DFT results

LuIr2Ge2 (space group P4/nmm) was studied in DFT (r2SCAN), where its ρ_calc equals 13.43 g/cm^3, its energy relative to competing phases equals 82 meV/atom, its E_coh equals 6.00 eV per atom and its DOS at the Fermi level equals 0.43 per eV per atom.
Cl₆CrRh (space group R3) was studied in r²SCAN+U+rVV10, where its ρ_calc equals 3.48 g/cm^3.
Ba₇CsNb₄O₂₄Sc₄ (space group P4̄3m) was studied in DFT (r2SCAN), where its ρ_calc equals 5.98 g/cm^3, its energy relative to competing phases equals 38 meV/atom, its E_coh equals 6.41 eV per atom and its DOS at the Fermi level equals 0.38 per eV per atom.
Within r²SCAN+U, Cu₃O₄Ti (space group P2/m) is found to have a ρ_calc of 5.45 g/cm^3 and an energy relative to competing phases of 40 meV/atom.
Within r²SCAN+rVV10, CaMgTe₂ (space group R3̄m) is found to have a ρ_calc of 4.59 g/cm^3, an energy relative to competing phases of 34 meV/atom and an E_coh of 3.70 eV per atom.
AuCsIn₃Tl (space group P4/nmm) was studied in r²SCAN+rVV10, where its ρ_calc equals 8.06 g/cm^3, its energy relative to competing phases equals 33 meV/atom, its E_coh equals 2.72 eV per atom and its DOS at the Fermi level equals 0.43 per eV per atom.
Within DFT (r2SCAN), CaSc2S4 (space group Pnma) is found to have a ρ_calc of 2.95 g/cm^3, an energy relative to competing phases of -5 meV/atom and an E_coh of 5.41 eV per atom.
Within r²SCAN+rVV10, Al₅CuS₈ (space group P4₃32) (no spin) is found to have a ρ_calc of 3.06 g/cm^3 and an E_coh of 4.51 eV per atom. Experiment gives Cu0.5Al2.5S4 (alloy, spinel, Fd-3m) a density of 3.06 g/cm³ (X-ray density).
LaPd3Se4 (space group Pm-3n) was studied in DFT (r2SCAN), where its ρ_calc equals 7.25 g/cm^3, its energy relative to competing phases equals -10 meV/atom, its E_coh equals 4.29 eV per atom and its DOS at the Fermi level equals 0.41 per eV per atom.
Bi₄Cu₄O₄S₅ (space group P2/m) was studied in r²SCAN+rVV10, where its ρ_calc equals 7.57 g/cm^3, its energy relative to competing phases equals 50 meV/atom, its E_coh equals 3.88 eV per atom and its DOS at the Fermi level equals 0.04 per eV per atom.
NaO₃Pa (space group R3c) was studied in DFT (r2SCAN), where its ρ_calc equals 6.81 g/cm^3, its energy relative to competing phases equals 12 meV/atom and its E_coh equals 6.50 eV per atom.
As₄K₅ (space group P2₁/c) was studied in r²SCAN+rVV10, where its ρ_calc equals 2.67 g/cm^3, its energy relative to competing phases equals 112 meV/atom, its E_coh equals 2.35 eV per atom and its DOS at the Fermi level equals 0.09 per eV per atom.